First-principles data

beta-gallium oxide, Mo-on-Ga substitution, charge 0, spin 3/2, on the Ga site with 6 O at a mean 2.00 Å, about Cs symmetry, nucleus: Ga with 6 O at 1.93 to 2.08 Å, 3.09 Å from the atom with the most spin, mean of 2 alike by r²SCAN on HSE06 geometries => CQ(⁶⁹Ga) -6.76 MHz, net unpaired spin inside the atomic Voronoi polyhedron 0.010 electrons